{"compound": "W(001)/o-Hf0.5Zr0.5O2/W(001) heterostructure with excess O at an areal density of 6.0 nm⁻²", "system": "Hf atom (bonded to 6 O at 2.01 to 2.20 Å and 1 H at 2.30 Å; bonded to the added H; 3.0 Å into the orthorhombic Hf0.5Zr0.5O2 from the electrode's outer plane that the polarization points away from) at interstitial H (0.9 Å outside the electrode's outer plane that the polarization points away from) in a stack", "method": "r²SCAN ΔSCF", "remark": "atoms' shifts narrowly missed their lab check; one small model of the interface; the stack has a lower, rebuilt form; the oxide's binding energies are probably too high", "Hf 4f BE shift vs. HfF4(g) (solid from E_F, gas from E_vac) [eV]": -8.60}
{"compound": "Ti3AlC(001)/m-HfO2(001)/Ti3AlC(001) MIM structure", "system": "Hf atom (bonded to 4 O at 1.96 to 2.34 Å, 1 Al at 3.05 Å and 1 La at 3.33 Å; bonded to the added La; 2.8 Å into the monoclinic HfO2(001) from the electrode's outer plane) at La on Ti's site (0.5 Å outside the electrode's outer plane) in a stack", "method": "LAK ΔSCF on r²SCAN geometries", "remark": "atoms' shifts narrowly missed their lab check; one small model of the interface; atoms move off their sites; the stack's own moments are left out; a final state screened by an electron from the metal, up to 1 eV under the poorly screened one; the oxide's binding energies are probably too high", "Hf 4f BE shift vs. HfF4(g) (solid from E_F, gas from E_vac) [eV]": -9.03}